Formula, Symmetry, System, Functional, Remark, Energy difference ΔE with respect to the ferromagnetically initialised state [meV per Mn atom]
ordered NaMnP0.5As0.5, P4mm, "AFM, alternating (001) planes", DFT (r2SCAN), doubtful: it includes the strain energy of another functional's geometry, 2.25
CdMnSeTe, R3m, treated as non-magnetic, WC, doubtful: it includes the strain energy of another functional's geometry, 1526
cubic perovskite KMnF3, -, "AFM, alternating (111) planes", rev-vdW-DF2+U, doubtful: it includes the strain energy of another functional's geometry, -12.78
Na5MnO5, C2/c, treated as non-magnetic, DFT-PBEsol, -, 808.5
Mn2AlB2 MAB phase, Cmmm, "AFM, alternating (100) planes", DFT (LDA), doubtful: it includes the strain energy of another functional's geometry, -4.36
Nb2MnB2, P4/mbm, "AFM, alternating (100) planes", DFT-PBE, doubtful: it includes the strain energy of another functional's geometry, -0.76
ScMn6Sn6, P6/mmm, no spin, LDA (VWN), doubtful: it includes the strain energy of another functional's geometry, 281.2
alpha-MnSO4, -, treated as non-magnetic, AM05, -, 2236